Computed values

## Ge5Si3 in P-4m2, tetragonal
PET-OMat-S (machine-learned potential) results
heat of formation: 0.02 eV atom⁻¹

## WMo3Se12 in P-1, triclinic
r2SCAN results
heat of formation: -0.23 eV atom⁻¹